First-principles data

Q: What does HSE give for neutral antisite Cd on the Mg sublattice (Cd_{Mg}) in Mg2Cd2S3Se [Cmmm, No. 65] (32-atom simulation cell)?
A: The calculated largest gap near E_F is 0.965 eV and the calculated electronic gap between occupied and empty levels is 0.965 eV.

Task: estimate the MACE-MPA-0 (machine-learned potential) result for the neutral Sn vacancy (V_{Sn}) in Ti5Ga2Sn [Fmmm, No. 69] (32-atom supercell, referenced to the pure elements).
Answer: formation energy 3.84 eV

Q: What does LDA give for the (11-20) face of CsHSe [R3m, No. 160] (t_film = 11.2 Å)?
A: The electron affinity χ is 1.49 eV.

Task: estimate the rVV10 result for Mg2Al2S2Se3 [P-3m1, No. 164].
Answer: electron effective mass m* 0.18 m_0

Q: What does r²SCAN give for the (100) face of Fe2Pt2Ni5 [C2/m, No. 12] (t_film = 12.0 Å)?
A: The magnetic moment is 1.20 μ_B/atom.

Task: estimate the GGA-PBEsol result for Pb replacing vanadium (Pb_{V}) in TaV2 Laves phase [Fd-3m, No. 227] (1 out of 16).
Answer: DOS near E_F (about ±0.4 eV) 0.909 states/eV per atom

Q: What does r²SCAN give for Al replacing Ga (Al_{Ga}) in Zn3GaO4 [I-42m, No. 121] (1 out of 4)?
A: The DOS near E_F (about ±0.4 eV) is 0.100 states/eV per atom.

Task: estimate the r²SCAN+SOC result for the (10-10) face of La3As2S [P-3m1, No. 164] (t_film = 11.1 Å).
Answer: workfunction 3.37 eV